- Ti<sub>5</sub>VC<sub>6</sub> (C2/m): r2SCAN atomic volume 10 Å³/atom
- Ag<sub>2</sub>In<sub>2</sub>Te<sub>3</sub>Se (C2): HSE06 computed band gap 0.9 eV
- zircon GdVO<sub>4</sub>: r2SCAN+U with the gap of HSE06, with independent particles imaginary refractive index k of the film at 365 nm 0.00, optical constant n of the film at a wavelength of 365 nm 2.21
- LaAgTe<sub>2</sub> (P3m1): HSE06 computed band gap 1.9 eV
- SrCr<sub>2</sub>O<sub>6</sub> (C2/m): r2SCAN+U (remark: the magnetic order is undecided) largest atomic magnetic moment 1.02 μB, saturation magnetization 0.20 T, energy of the lowest non-ferromagnetic order relative to the ferromagnetic state 1 meV per magnetic atom
- CaBi<sub>4</sub>O<sub>9</sub> (Cmc2<sub>1</sub>): HSE06 computed smallest direct gap 1.25 eV, ρ 8.32 g/cc, E<sub>compound</sub> − E<sub>competing</sub> phases 18 meV atom⁻¹
- Ba<sub>2</sub>CuScO<sub>4</sub> (P4/mmm), (210) surface: r2SCAN E<sub>surf</sub> 1.0 J/m^2
- CuS<sub>2</sub> (Pnnm): r2SCAN with the coupling to phonons Sommerfeld coefficient γ (r2SCAN, SOC-corrected where applicable) 4.25 mJ/(mol K²)
- MnCo<sub>5</sub>Al<sub>4</sub> (P4/mmm): r2SCAN, for the best-conducting or the mean polarisation (remark: above a zero of ε1 at 1.77 eV that is too damped to count) energy ħω_pl of the lowest plasma resonance (highest-conductivity or mean polarisation) 18.44 eV
- Mn<sub>6</sub>Co<sub>5</sub>Ga (Cmmm): r2SCAN+DMFT at 600 K with a fixed double counting sensitivity of the electrical resistivity to a factor-of-ten decrease in the assumed scattering rate 1 %, paramagnetic-state power factor at 600 K from dynamical mean-field theory 0.4 μW/(cm K²), κ<sub>e</sub>(600 K) from paramagnetic DMFT 10.7 W/m·K
- ZnAl<sub>2</sub>O<sub>4</sub> spinel: G₀W₀@r2SCAN (with r2SCAN's spin-orbit coupling added) computed smallest direct gap from G0W0 with spin-orbit coupling 7.22 eV, computed G₀W₀+SOC gap difference E<sub>g</sub>(direct) − E<sub>g</sub>(fundamental) 0.02 eV
- Ta<sub>2</sub>Au (Fmmm), (010) surface: r2SCAN work function Φ 4.5 eV
- Ca<sub>2</sub>MgAl<sub>2</sub>Si<sub>3</sub>O<sub>12</sub> (P-1): r2SCAN enthalpy of formation -3.2 eV atom⁻¹
- LiGa2AsSe2 (I-4m2): r2SCAN shear modulus 26 GPa, elastic modulus (E) 65 GPa
- YRhGa3Ge (I4mm): r2SCAN ρ 7.14 g/cc, E<sub>compound</sub> − E<sub>competing</sub> phases 56 meV atom⁻¹, energy of cohesion 4.31 eV atom⁻¹, D(E<sub>F</sub>) 0.25 per eV per atom
- Y<sub>2</sub>Ni<sub>3</sub> (Cmce): r2SCAN, from the Fermi surface ⟨ħω_p⟩ 2.63 eV
- Zn<sub>3</sub>BeS<sub>4</sub> (I-42m), temperature: 300: r2SCAN lattice thermal conductivity along [001] at 300 K obtained by solving the BTE with r2SCAN force constants 19.63 W/m·K, increase in κ<sub>L</sub> from natural abundance to isotopically pure at 300 K in r2SCAN 6.33 %
- CsCd<sub>2</sub>Br<sub>5</sub> (P2<sub>1</sub>/m): r2SCAN+rVV10 (remark: without LO-TO splitting) ω<sub>max</sub>(Γ) 232 1/cm
- Na<sub>4</sub>NiO<sub>4</sub> (P-1): r2SCAN+U enthalpy of formation -1.3 eV atom⁻¹
- LiNiSnO<sub>4</sub> (Imma): r2SCAN+U phonon mean free path at 50% cumulative lattice thermal conductivity at 300 K (BTE, r2SCAN+U) 48.0 nm, relative weight of four-phonon processes in the scattering of heat-conducting phonons at 300 K (r2SCAN+U Boltzmann transport) 10.8 %
- Ag2InGaO4 (P-3m1): phonons at Γ and the response to a field (r2SCAN) low-frequency dielectric constant used as input to AMSET 10.0, effective POP energy 61 meV
- Tl2Cu2SnS4 (Ibam): strained cells' levels (r2SCAN, without spin-orbit coupling) deformation potential constant for holes 0.9 eV
- SrZn<sub>7</sub>O<sub>8</sub> (P3m1), gap: HSE06, wavelength: 532, thickness: 500: r2SCAN with independent particles and HSE06's gap, at long wavelengths n(0) (IPA) 1.94, long-wavelength birefringence in the independent-particle approximation 0.015
- LiZr3Te6 (P-31m): rev-vdW-DF2 ρ 6.18 g/cc, E<sub>compound</sub> − E<sub>competing</sub> phases -1 meV atom⁻¹, D(E<sub>F</sub>) 0.39 per eV per atom
- Zn<sub>2</sub>BeO<sub>3</sub> (Cmc2<sub>1</sub>), temperature: 300: Boltzmann equation in r2SCAN+rVV10 isotropic average of the lattice thermal conductivity tensor at 300 K (Boltzmann transport, r2SCAN meta-GGA) 20.84 W/m·K, minimum over directions of the lattice thermal conductivity κ<sub>l</sub> at 300 K from r2SCAN Boltzmann transport 18.86 W/m·K, highest-to-lowest directional ratio of lattice thermal conductivity κ<sub>l</sub> at 300 K obtained by solving the BTE with r2SCAN force constants 1.19, mean relative spectral width of the phonon modes at 300 K from Boltzmann transport theory at the r²SCAN level 0.92 %, ratio of coherence conductivity κ<sub>c</sub> to total lattice thermal conductivity κ<sub>L</sub> at 300 K (BTE with the r2SCAN functional) 1.11 %
- Cd<sub>4</sub>TeS<sub>3</sub> (Pmn2<sub>1</sub>): HSEsol static dielectric constant κ 9
- Fe<sub>8</sub>Al<sub>2</sub>Si (C2/m), (40-3) surface: r2SCAN work function Φ 4.6 eV
- Ag<sub>2</sub>HgSnSe<sub>3</sub>S (Cm), (010) surface: r2SCAN+rVV10 E<sub>surf</sub> 0.5 J/m^2
- inverse spinel Zn<sub>2</sub>SnO<sub>4</sub> (Imma): r2SCAN computed smallest direct gap 1.58 eV
- calcite-type InBO<sub>3</sub>: Boltzmann equation in the hybrid HSE06 lattice thermal conductivity anisotropy ratio κ<sub>max</sub>/κ<sub>min</sub> at 300 K (BTE, HSE06) 1.01, smallest eigenvalue of κ<sub>lat</sub> (HSE06, phonon BTE, T = 300 K) 15.93 W/m·K, mean relative phonon linewidth at 300 K (HSE06) 1.1 %, average lattice thermal conductivity at 300 K from the Boltzmann transport equation (HSE06) 16.00 W/m·K
- iridarsenite (IrAs<sub>2</sub>): G0W0 with spin-orbit coupling computed band gap 1.2 eV [measured: optical gap = 1.0 eV (300 K, direct, approximate)]
- YSbO<sub>4</sub> (P-1): Boltzmann equation in the hybrid HSE06 HSE06 BTE fraction of phonon thermal conductivity arising from intermode tunneling at 300 K 8.00 %, lattice thermal conductivity anisotropy ratio κ<sub>max</sub>/κ<sub>min</sub> at 300 K (BTE, HSE06) 1.45, smallest eigenvalue of κ<sub>lat</sub> (HSE06, phonon BTE, T = 300 K) 4.30 W/m·K, average phonon linewidth-to-frequency ratio at 300 K from the Boltzmann transport equation with HSE06 1.50 %, directionally averaged HSE06 κ<sub>L</sub> at 300 K 5.48 W/m·K